{"compound": "ordered Na0.75Li0.25S", "space_group": "Amm2, orthorhombic", "method": "r2SCAN", "mh* (harmonic average over directions) [m0]": 2.293}
{"compound": "C22H24S2", "space_group": "P-1", "system": "at 1.5 GPa", "method": "r2SCAN+rVV10", "remark": "doubtful", "mh* (harmonic average over directions) [m0]": 2.059}
{"compound": "InAl4P4Sb", "space_group": "R3m, rhombohedral", "system": "biaxially strained by +2% in the (0001) plane", "method": "SCAN", "mh* (harmonic average over directions) [m0]": 0.283}
{"compound": "ordered In0.4Ga0.6P", "space_group": "Imm2, orthorhombic", "system": "biaxially strained by -0.8% in the (100) plane", "method": "r2SCAN+D4", "mh* (harmonic average over directions) [m0]": 0.224, "energy relative to the unstrained structure [meV per atom]": 1.546, "average in-plane stress (tensile positive) [GPa]": -1.415}
{"compound": "MgCd2Cl6", "space_group": "C2/m, monoclinic", "method": "r2SCAN", "mh* (harmonic average over directions) [m0]": 1.675}
{"compound": "CaZrSeO6", "space_group": "P312, trigonal", "system": "biaxially strained by -0.8% in the (11-20) plane", "method": "PBEsol", "remark": "doubtful", "mh* (harmonic average over directions) [m0]": 6.518}
{"compound": "fcc argon", "space_group": "Fm-3m, cubic", "system": "at a pressure of 4.5 GPa", "method": "r2SCAN", "remark": "doubtful", "mh* (harmonic average over directions) [m0]": 1.635}
{"compound": "B7P4Sb3", "space_group": "R3m", "method": "rSCAN", "remark": "doubtful: the gap is so narrow that the bands may be inverted", "mh* (harmonic average over directions) [m0]": 0.302}
{"compound": "MgIn2ZrN4", "space_group": "Pmm2", "method": "LAK", "mh* (harmonic average over directions) [m0]": 0.800}
{"compound": "Mg2Pb3S3Se2", "space_group": "Imm2, orthorhombic", "method": "LAK", "mh* (harmonic average over directions) [m0]": 0.283}
{"compound": "C8H6I4", "space_group": "P-1, triclinic", "method": "LDA", "mh* (harmonic average over directions) [m0]": 1.181}
{"compound": "rocksaline MgMoN2", "system": "+1% strain along [11-20], no Poisson relaxation", "method": "TASK", "mh* (harmonic average over directions) [m0]": 0.395}
{"compound": "ZnHfO3", "space_group": "R3c, rhombohedral", "method": "PBEsol", "mh* (harmonic average over directions) [m0]": 2.682, "isotropic shear modulus μ (Hill approximation) [GPa]": 79.08, "VRH Young's modulus [GPa]": 208.0, "elastic stiffness constant C11 [GPa]": 312.6, "elastic stiffness constant C12 [GPa]": 152.0}
{"compound": "Pb3Hf2S7", "space_group": "I4/mmm, tetragonal", "method": "r2SCAN", "mh* (harmonic average over directions) [m0]": 0.897}
{"compound": "InGaMgO4", "space_group": "R3m, rhombohedral", "method": "r2SCAN", "remark": "doubtful", "mh* (harmonic average over directions) [m0]": 2.784}
{"compound": "Ga3BP4", "space_group": "I-42m, tetragonal", "system": "at a pressure of 12 GPa", "method": "PBEsol+D3(BJ)", "mh* (harmonic average over directions) [m0]": 0.263}
{"compound": "Sr4As2ClBr", "space_group": "Imma, orthorhombic", "method": "PBEsol", "mh* (harmonic average over directions) [m0]": 0.282, "configurational energy relative to the ordered P2/m structure containing 46% unlike pairs [meV per atom]": 37.77}
{"compound": "C18H8N4O2", "space_group": "C2/m, monoclinic", "system": "uniaxial strain ε = +2% along [100]", "method": "HSE06+D3(BJ)", "remark": "doubtful", "mh* (harmonic average over directions) [m0]": 1.891}
{"compound": "Ca3Ga3Si2SbO14", "space_group": "P321", "method": "mBJ", "remark": "doubtful", "mh* (harmonic average over directions) [m0]": 5.398}
{"compound": "Sc3InAlN5", "space_group": "R3m, rhombohedral", "system": "at a pressure of 2 GPa", "method": "rev-vdW-DF2", "mh* (harmonic average over directions) [m0]": 0.602}
{"compound": "MgTa2O6", "space_group": "P42/mnm", "system": "-3% uniaxial strain along [110]", "method": "PBEsol", "mh* (harmonic average over directions) [m0]": 1.837, "energy relative to the unstrained structure [meV per atom]": 12.05, "uniaxial stress (tension positive) [GPa]": -11.51}
{"compound": "Zn4O3S", "space_group": "I-42m, tetragonal", "system": "uniaxial strain ε = +1.6% along [110]", "method": "r2SCAN", "mh* (harmonic average over directions) [m0]": 0.474, "energy relative to the unstrained structure [meV per atom]": 1.212, "uniaxial stress (tension positive) [GPa]": 1.793}
{"compound": "C6H6AlIO2", "space_group": "P-1, triclinic", "system": "at a pressure of 2 GPa", "method": "HSE06+D3", "remark": "doubtful", "mh* (harmonic average over directions) [m0]": 2.315}
{"compound": "cadmium dolomite (MgCdC2O6)", "system": "uniaxial strain ε = -4.5% along [11-20]", "method": "r2SCAN", "remark": "doubtful", "mh* (harmonic average over directions) [m0]": 2.486}
{"compound": "C6H14As4O4Te2", "space_group": "P-1", "method": "r2SCAN+D3(BJ)", "mh* (harmonic average over directions) [m0]": 1.758}
{"compound": "BaYLiSe3", "space_group": "Cmcm, orthorhombic", "method": "r2SCAN", "mh* (harmonic average over directions) [m0]": 0.515}
{"compound": "Pb2Cd4Se3Te3", "space_group": "Cm, monoclinic", "method": "r2SCAN-L", "mh* (harmonic average over directions) [m0]": 0.790}
{"compound": "C13H10N4Se5", "space_group": "C2, monoclinic", "method": "rVV10", "mh* (harmonic average over directions) [m0]": 1.117}
{"compound": "Mg2CuAlS4", "space_group": "I-42m, tetragonal", "system": "at the lattice parameters of Mg2CuAlSe4", "method": "PBEsol", "remark": "doubtful", "mh* (harmonic average over directions) [m0]": 1.670}
{"compound": "Ga2AlSb2P", "space_group": "Imm2, orthorhombic", "method": "PBEsol", "mh* (harmonic average over directions) [m0]": 0.126, "isotropic shear modulus μ (Hill approximation) [GPa]": 35.59, "VRH Young's modulus [GPa]": 89.55, "ν_VRH": 0.258, "HV (empirical estimate) [GPa]": 5.374}
{"compound": "C18H15NO2", "space_group": "P21", "system": "at 1.5 GPa", "method": "LDA", "mh* (harmonic average over directions) [m0]": 4.230}
{"compound": "In2GaAlP4", "space_group": "R3m, rhombohedral", "system": "biaxially strained by -1.6% in the (0001) plane", "method": "PBEsol", "mh* (harmonic average over directions) [m0]": 0.226, "energy relative to the unstrained structure [meV per atom]": 5.971, "average in-plane stress (tensile positive) [GPa]": -2.629}